| Compound | Case | Functional | Remark | ²⁹Si Fermi contact term [MHz] | ²⁹Si dipolar hyperfine coupling T (A∥ = a_iso + 2T) [MHz] |
|---|---|---|---|---|---|
| zinc-blende SiC | Mo on the Si site, 3C polytype, charge 0, spin 1, about Td symmetry, nucleus: Si with 4 C at 1.88 to 1.89 Å, 5.34 Å from the atom with the most spin, mean of 12 alike | r2SCAN on HSE06 geometries | the isotropic part lacks core polarization | -0.99 | -0.09 |
| Si | Zn-Co pair (Zn_Si–Co_i), charge -1, spin 1, about C3v symmetry, nucleus: Si with 3 Si at 2.34 Å, 1 Zn at 2.43 Å and 1 Co at 2.65 Å, 2.65 Å from the atom with the most spin, mean of 3 alike | DD-PBE0 on HSE06 geometries | the isotropic part lacks core polarization | -30.1 | -2.66 |